Simulation summary

## Rb3Li2F6 in Fmmm
r²SCAN results
mean Bader basin volume (Rb): 24.1 Å³
mean Bader basin volume (Li): 3.1 Å³
mean Bader basin volume (F): 16.0 Å³

## Sr4Ru4O11 in Pm, No. 6
r²SCAN results
mean Bader basin volume (Sr): 15.7 Å³
mean Bader basin volume (Ru): 12.4 Å³
mean Bader basin volume (O): 11.9 Å³

## Nb5Rh6Ga in Immm, No. 71
r²SCAN results
mean Bader basin volume (Nb): 13.3 Å³
mean Bader basin volume (Rh): 17.6 Å³
mean Bader basin volume (Ga): 11.8 Å³

## BaNi4P2 in R-3m, No. 166
r²SCAN results
mean Bader basin volume (Ba): 25.7 Å³
mean Bader basin volume (Ni): 11.4 Å³
mean Bader basin volume (P): 17.6 Å³

## Ba5LaTe6 in C2/m, No. 12
r2SCAN+rVV10 results
mean Bader basin volume (Ba): 29.6 Å³
mean Bader basin volume (La): 25.4 Å³
mean Bader basin volume (Te): 53.1 Å³

## NaAg(NO3)2 in C2/c
r²SCAN results
mean Bader basin volume (Na): 8.6 Å³
mean Bader basin volume (Ag): 19.5 Å³
mean Bader basin volume (N): 5.9 Å³
mean Bader basin volume (O): 14.5 Å³

## Na2SrP2S6·8H2O in C2/c, No. 15
r2SCAN+rVV10 results
mean Bader basin volume (Na): 9.2 Å³
mean Bader basin volume (Sr): 16.6 Å³
mean Bader basin volume (H): 2.2 Å³
mean Bader basin volume (P): 11.1 Å³
mean Bader basin volume (O): 18.5 Å³
mean Bader basin volume (S): 31.8 Å³

## CsK4Pd3F12 in Im-3, No. 204
r²SCAN results
mean Bader basin volume (Cs): 37.3 Å³
mean Bader basin volume (K): 19.0 Å³
mean Bader basin volume (Pd): 19.5 Å³
mean Bader basin volume (F): 16.6 Å³